{"formula": "Sc4O (scandium oxide)", "sg": "Cmce", "case": "(041) surface plane", "xc": "DFT (r2SCAN)", "surface energy per unit area [J/m^2]": 1.2}